{"formula": "moly disilicide", "sg": "I4/mmm", "case": "O bound to the Si vacancy", "xc": "r2SCAN", "remark": "not checked against measurements", "log10 of the vacancy concentration per host atom required to trap 50% of the O at 100 °C": -29.2, "log10 of the vacancy concentration per host atom required to trap 50% of the O at 400 °C": -16.5, "log10 of the vacancy concentration per host atom required to trap 50% of the O at 800 °C": -10.7}
{"formula": "V2AlC", "sg": "P63/mmc", "case": "O trapped at a vacancy of C", "xc": "r2SCAN", "remark": "not checked against measurements", "log10 of the vacancy concentration per host atom required to trap 50% of the O at 100 °C": -18.2, "log10 of the vacancy concentration per host atom required to trap 50% of the O at 400 °C": -10.4, "log10 of the vacancy concentration per host atom required to trap 50% of the O at 800 °C": -6.8}
{"formula": "Ti2CN", "sg": "I4_1/amd", "case": "O bound to the Ti vacancy", "xc": "RPBE on rescaled r²SCAN geometries", "remark": "not checked against measurements; the lowest interstitial has a host atom off its site, which may take a high barrier to reach; in the undisturbed crystal it would dissolve less, bind to vacancies much more strongly and perhaps move faster", "log10 of the vacancy concentration per host atom required to trap 50% of the O at 100 °C": -53.6, "log10 of the vacancy concentration per host atom required to trap 50% of the O at 400 °C": -29.7, "log10 of the vacancy concentration per host atom required to trap 50% of the O at 800 °C": -18.6}